Calculated properties

Within HSE, O-site vacancy in 5:1 In:Si amorphous oxide (cation atomic ratio) (remark: a learned potential made the glass; probably too shallow; leaves out levels buried in the valence band; some of its traps are shallow in r2SCAN, and may ionise in a larger cell) is found to have a standard deviation over sites of the occupied Kohn-Sham defect level, charge 0 of 0.48 eV.
Within HISS, interstitial H in amorphous Al-Sn-Zn oxide (Al:Sn:Zn = 1:2:4) (remark: a learned potential made the glass; not checked against measurements; leaves out levels buried in the valence band; some of its traps are shallow in r2SCAN, and may ionise in a larger cell) is found to have a site-to-site scatter (1σ) of the occupied KS defect level, charge state -1, hydroxyl and two trapped electrons of 0.58 eV.